Simulation summary

With DLPNO-CCSD(T)/CBS//B3LYP-D4 plus ωB97M-V/SMD solvation, we obtain for Si-C bond oxidation by H2O2(aq) (low-k organosilicate, cluster model Si(OH)2F-CH3) (3 additional explicit water molecules, 1 M etchant, stepwise oxidation) (remark: this method missed its lab check; in ωB97M-V/SMD it lies below a neighboring minimum, so is no barrier from that side) a free energy of TS1 (Si–O formation with H transfer) relative to the isolated reactants at 25 °C of 70.5 kJ mol⁻¹.
Calculations on Si–O bond cleavage in Si(OH)3-OSi(NH2)3 (silicon oxynitride cluster model) by H2O in aqueous solution (pure water, 3 explicit water molecules added, via the associative pathway) with LC-ωPBE-D3(BJ)/SMD//B3LYP-D4 (remark: this method missed its lab check; in ωB97M-V/SMD it lies below a neighboring minimum, so is no barrier from that side) yield a Gibbs free energy of the first transition state (Si-O bond formation) relative to the separated reactants at 25 °C of 58.7 kJ mol⁻¹.
Calculations on the splitting of the Si–F bond in Si(SiH3)3–F (a cluster mimicking Si after halogen-based etching) by molecular water under aqueous conditions (pure water, 4 explicit water molecules added, via the associative pathway) with PBE0-D3(BJ)/SMD//B3LYP-D4 (remark: this method missed its lab check; no saddle was found, so a constrained structure stands in for it) yield a Gibbs free energy of the first transition state (Si-O bond formation) relative to the separated reactants at 25 °C of 43.5 kJ mol⁻¹.
With PBE0-D3(BJ)/SMD//B3LYP-D4, we obtain for the breaking of the silicon–silicon bond in SiH3-SiH3 (a molecular model of silicon) by the OH⁻ ion in water (without additional explicit water molecules, etchant 1 mol L⁻¹, associative route) (remark: this method missed its lab check; the vibrations don't confirm a saddle; with so few waters the separated reactants lie too high, so the etchant seems too reactive) a Gibbs free energy of the first transition state (Si-O bond formation) relative to the separated reactants at 25 °C of 30.7 kJ mol⁻¹.
Calculations on the aqueous oxidation of the Si-Ge bond of Si(GeH3)(OH)2-GeH3 (a cluster model of SiGe) by HO2⁻ (2 further explicit waters, etchant at 1 mol/L, multistep oxidation) with ωB97M-V/SMD//B3LYP-D4 (remark: this method missed its lab check; no saddle was found, so a constrained structure stands in for it) yield a Gibbs free energy of the first transition state (Si-O bond formation) relative to the separated reactants at 25 °C of 24.9 kJ mol⁻¹.
With r2SCAN-D4/SMD//B3LYP-D4, we obtain for HF2⁻ attack on a VO(OH)2-OVO(OH)2 cluster representing V2O5 with V–O bond rupture in aqueous medium (plus 3 explicit H2O, etchant conc. 1 M, route beginning with attachment of the incoming group to the metal) (remark: this method missed its lab check; includes the metal's uptake of water; the metal may hold too few waters; forms with a further bridge, which can be much lower, were left out) a free energy of TS1 (V–F formation with H transfer) relative to the isolated reactants at 25 °C of 20.3 kJ mol⁻¹, a G_rel of the 1st intermediate (intact bond, new metal-bound group other than H2O, T = 25 °C, referenced to separated reactants) of -29.7 kJ mol⁻¹, a free energy of intermediate 2, with the bond unbroken and a new non-aqua ligand on the metal centre, relative to the isolated reactants at 25 °C of -21.1 kJ mol⁻¹ and a Gibbs free energy of the third intermediate (bond intact, new non-water ligand on the metal) relative to the separated reactants at 25 °C of -4.7 kJ mol⁻¹.
Calculations on NH3-facilitated water attack on cluster-modeled SiGe (GeH(OH)2-SiH3) with Ge-Si bond rupture in an aqueous medium (3 additional explicit water molecules, 1 M etchant, associative mechanism) with PBE0-D3(BJ)/SMD//B3LYP-D4 (remark: this method missed its lab check; in ωB97M-V/SMD it lies below a neighboring minimum, so is no barrier from that side) yield a free energy of TS1 (Ge–O formation with H transfer) relative to the isolated reactants at 25 °C of 43.2 kJ mol⁻¹.